DFT (PBE) gives ordered SrZr0.5Ti0.5O3 [No. 87] (under an applied pressure of 8 GPa) an a of 5.583 Å, a c lattice constant of 8.059 Å, a density of 5.424 g/cm^3, a mean nearest-neighbour (NN) spacing of 2.091 Å, a smallest first-neighbour distance of oxygen of 1.954 Å and a distance from O to its farthest first-shell neighbor of 2.067 Å. DFT (r2SCAN) predicts that D019 GaTi3 has an a of 5.685 Å, a c lattice constant of 4.617 Å, a density of 5.483 g/cm^3, a mean nearest-neighbour (NN) spacing of 2.778 Å, a smallest first-neighbour distance of titanium of 2.768 Å and a distance from Ti to its farthest first-shell neighbor of 2.916 Å. Experimentally, GaTi3 (P63/mmc) has a = 5.741 Å (D0_19 (Ni3Sn type)). DFT (PBE) predicts that Pb2Sn2S2TeSe [Pmm2] (+2% biaxial strain in the (001) plane) has an a of 4.368 Å, a b of 6.277 Å, a c lattice constant of 17.95 Å, a density of 6.226 g/cm^3, a mean nearest-neighbour (NN) spacing of 2.921 Å and a smallest first-neighbour distance of selenium of 3.029 Å. DFT (PBE) predicts that CuAgAs2S2 [No. 31] has an a of 3.886 Å, a b of 11.88 Å, a c lattice constant of 5.692 Å, a density of 4.871 g/cm^3 and a mean nearest-neighbour (NN) spacing of 2.325 Å. DFT (PBEsol) gives Ru2PtNi [P2/m] (at 5 GPa) an a of 4.519 Å, a b of 2.646 Å, a c lattice constant of 4.572 Å, a density of 14.64 g/cm^3, a mean nearest-neighbour (NN) spacing of 2.618 Å and an average Pt-site bond length (12 nearest neighbors) of 2.635 Å. DFT (PBEsol) predicts that Ag2Li [No. 164] has an a of 2.835 Å, a c lattice constant of 6.881 Å, a density of 7.720 g/cm^3 and a mean nearest-neighbour (NN) spacing of 2.760 Å. DFT (r2SCAN) gives Lu2Si2O7 [No. 227] an a of 9.528 Å, a density of 7.957 g/cm^3, a mean nearest-neighbour (NN) spacing of 1.882 Å, a smallest first-neighbour distance of silicon of 1.814 Å and a distance from Si to its farthest first-shell neighbor of 1.814 Å. As measured, Lu2Si2O7 (type C (monoclinic), C2/m) has a density of 6.02 g/cm³ (powder, 293 K, pycnometer). DFT (PBE) predicts that Al2YLaO6 [No. 121] (ε_biax = -3% in the (001) plane) has an a of 5.166 Å, a c lattice constant of 7.800 Å, a density of 6.027 g/cm^3, a mean nearest-neighbour (NN) spacing of 1.997 Å, a smallest first-neighbour distance of oxygen of 1.871 Å and a distance from O to its farthest first-shell neighbor of 1.950 Å. DFT (PBEsol) gives TiSi2O6 [No. 21] (under an applied pressure of 4 GPa) an a of 5.096 Å, a b of 9.278 Å, a c lattice constant of 5.784 Å, a density of 2.429 g/cm^3, a mean nearest-neighbour (NN) spacing of 1.631 Å and a smallest first-neighbour distance of silicon of 1.606 Å. DFT (PBEsol) predicts that GeSi2 [No. 156] (ε_biax = -0.8% in the (11-20) plane) has an a of 3.874 Å, a c lattice constant of 9.450 Å, a density of 3.463 g/cm^3, a mean nearest-neighbour (NN) spacing of 2.359 Å, a smallest first-neighbour distance of silicon of 2.336 Å and a distance from Si to its farthest first-shell neighbor of 2.389 Å. DFT (PBEsol) gives Ga7P4As2Sb [No. 8] an a of 13.10 Å, a b of 3.956 Å, a c lattice constant of 11.87 Å, a density of 4.794 g/cm^3, a mean nearest-neighbour (NN) spacing of 2.384 Å and a β (conventional cell) of 95.73 deg. DFT (PBE) gives V2LiO4 [No. 11] an a of 5.043 Å, a b of 5.800 Å, a c lattice constant of 5.298 Å, a density of 3.704 g/cm^3, a mean nearest-neighbour (NN) spacing of 1.935 Å and a β (conventional cell) of 91.23 deg. r²SCAN+D3(BJ) predicts that PtTiSe4 [No. 10] (under an applied pressure of 8 GPa) has an a of 5.398 Å, a b of 3.575 Å, a c lattice constant of 5.929 Å, a density of 8.114 g/cm^3, a mean nearest-neighbour (NN) spacing of 2.500 Å and a smallest first-neighbour distance of platinum of 2.486 Å. DFT (PBE) predicts that Sn2HgSeTe2 [P-3m1] (-1% biaxial strain in the (0001) plane) has an a of 4.376 Å, a c lattice constant of 10.70 Å, a density of 7.222 g/cm^3, a mean nearest-neighbour (NN) spacing of 3.074 Å, a smallest first-neighbour distance of mercury of 3.111 Å and a distance from Hg to its farthest first-shell neighbor of 3.111 Å. DFT (PBEsol) gives Bi2TlIn [No. 156] (under an applied pressure of 6 GPa) an a of 4.585 Å, a c lattice constant of 7.532 Å, a density of 8.926 g/cm^3, a mean nearest-neighbour (NN) spacing of 2.805 Å, a smallest first-neighbour distance of thallium of 2.827 Å and a distance from Tl to its farthest first-shell neighbor of 2.840 Å. DFT (PBE) predicts that Nd4PbSrO8 [No. 38] (ε_biax = +3% in the (010) plane) has an a of 11.79 Å, a b of 3.483 Å, a c lattice constant of 12.00 Å, a density of 6.740 g/cm^3, a mean nearest-neighbour (NN) spacing of 2.372 Å and a smallest first-neighbour distance of lead of 2.361 Å. DFT (PBEsol) gives As3Sb [No. 6] ([001] axis strained uniaxially by -0.8%) an a of 4.153 Å, a b of 3.929 Å, a c lattice constant of 5.692 Å, a density of 6.214 g/cm^3, a mean nearest-neighbour (NN) spacing of 2.583 Å and a smallest first-neighbour distance of antimony of 2.711 Å. DFT (r2SCAN) predicts that ordered MnSe0.5Te0.5 [No. 10] ([001] axis strained uniaxially by -3%) has an a of 4.024 Å, a b of 4.021 Å, a c lattice constant of 5.465 Å, a density of 5.942 g/cm^3, a mean nearest-neighbour (NN) spacing of 2.733 Å and a smallest first-neighbour distance of selenium of 2.733 Å. DFT (r2SCAN) gives Sn3Ge2Si [No. 8] an a of 14.23 Å, a b of 4.291 Å, a c lattice constant of 6.097 Å, a density of 5.212 g/cm^3, a mean nearest-neighbour (NN) spacing of 2.537 Å and a β (conventional cell) of 115.0 deg. DFT (PBEsol) gives Zn2MgBe2O5 [No. 8] an a of 16.06 Å, a b of 2.984 Å, a c lattice constant of 4.138 Å, a density of 4.386 g/cm^3, a mean nearest-neighbour (NN) spacing of 1.760 Å and a β (conventional cell) of 104.9 deg. rev-vdW-DF2 gives Sn4Si4C5Ge3 [No. 156] (under an applied pressure of 6 GPa) an a of 3.379 Å, a c lattice constant of 26.27 Å, a density of 5.530 g/cm^3, a mean nearest-neighbour (NN) spacing of 2.075 Å, a smallest first-neighbour distance of germanium of 2.255 Å and a distance from Ge to its farthest first-shell neighbor of 2.685 Å. PBE+U gives Sr3MnRhO6 [C2/c] an a of 9.389 Å, a b of 9.714 Å, a c lattice constant of 6.703 Å and a β (conventional cell) of 93.00 deg. PBE+D3(BJ) predicts that ordered W0.25Mo0.75Se0.25Te1.75 [No. 6] ([100] axis strained uniaxially by +0.5%) has an a of 6.269 Å, a b of 3.443 Å, a c lattice constant of 13.28 Å, a density of 8.373 g/cm^3, a mean nearest-neighbour (NN) spacing of 2.708 Å and a smallest first-neighbour distance of selenium of 2.631 Å. DFT (PBE) predicts that Al9Mn2Ca [No. 191] has an a of 8.382 Å and a c lattice constant of 3.357 Å.